a Si vacancy with added 4 H near the interface of Si4O5N2 on Si(001), 3.4 Å into the Si from interface 1 / DFT-HSE06 (remark: one site in one model) / net spin moment of the cell at charge 0: 0.00 μB
one Cl atom on free-standing monolayer h-BN with a four-atom hole (one N and its three neighbours) whose 6 rim atoms are replaced by O, where it lands / HSE06-D3(BJ) on r2SCAN+rVV10 geometries / total magnetization: 1 μB / calculated Γ–Γ electronic gap with 68 membrane atoms per supercell: 1.47 eV
O vacancy with added S near the amorphous SiO2/amorphous InGaZnO4 interface, a-InGaZnO4 side of interface 1, d = 6.4 Å / DFT-HSE06 (remark: one site in one model) / net spin moment of the cell at charge +1: 1 μB / closest-neighbor bond length of the S atom, to Ga, charge state +1: 2.338 Å / IAO charge of the S atom, charge state +1: -0.33 e / maximum Hirshfeld spin moment on a single atom (O), charge state +1: 0.49 μB
N vacancy near the interface of SiO2 on Si3N4 (model 2), at a depth of 1.2 Å in amorphous Si3N4 from interface 2, 3-fold coordinated by Si / DFT-HSE06 (remark: one site in one model; the defect moves or rebonds away from this site) / net spin moment of the cell at charge +1: 0.00 μB / closest Si–Si distance across the vacancy at charge +1: 2.80 Å